Computed values

atomic O adsorbed on Ir(211) precovered with 12.8 F per nm² (1.09 nm² cell) was studied in optB88-vdW//rev-vdW-DF2 (remark: the same calculation in rev-vdW-DF2 missed its lab check on clean surfaces; the layer rearranges into a higher form than its reference, and a lower one may exist), where its formation energy (against H2O(g) and H2(g)) equals 1.04 eV and its change in adsorption energy from the clean surface (positive if weaker) equals 1.30 eV.